Computed values

## Ir2VO7 (P2/c)
r2SCAN+rVV10 results
total magnetic moment per atom: 0.00 μB per atom

## ZnNbF6 (P42/m)
r²SCAN results
D_calc: 4.03 g cm⁻³
energy relative to competing phases: 107 meV per atom
E_coh: 4.56 eV/atom

## Hf2FeAl3 (P4332)
r²SCAN results
mean atomic volume: 16.3 Å³/atom

## Ca3LaNiTi2N6 (I4mm)
r²SCAN results
bulk modulus K: 124 GPa

## KV4O10 (Pma2)
r2SCAN+U results
calculated electronic band gap: 0.65 eV

## AgAu2BiO (P-1)
r2SCAN+rVV10 results
mean atomic volume: 18.2 Å³/atom

## Re3Tc5OsGe (Amm2)
r²SCAN results
G: 125 GPa
Young's modulus (Y): 332 GPa

## β-MnO2 (P42/mnm)
r²SCAN results
bulk modulus K: 256 GPa
experiment: bulk modulus = 260 GPa (pyrolusite, isothermal)

## tantalum dinitride (Pcca)
r²SCAN results
D_calc: 11.67 g cm⁻³
energy relative to competing phases: 872 meV per atom
E_coh: 6.11 eV/atom
DOS at the Fermi level: 0.26 per eV per atom

## cubic BiGaO3
r²SCAN results
bulk modulus K: 199 GPa

## Sc3ZrCo3Pd4Sn4 (R3m)
r²SCAN results
bulk modulus K: 126 GPa

## ScCr2Zn (P4/mmm)
r²SCAN results
mean atomic volume: 16.1 Å³/atom

## Nb3CrFe3Co3Ge2 (P3m1)
r²SCAN results
mean atomic volume: 13.5 Å³/atom

## Cu3InO6 (P21/c)
r²SCAN results
calculated electronic band gap: 0.00 eV

## LaAlSi2 (P-3m1)
r²SCAN results
total magnetic moment per atom: 0.00 μB per atom

## LaSbTe3 (P4/nmm)
r2SCAN+rVV10 results
mean atomic volume: 32.9 Å³/atom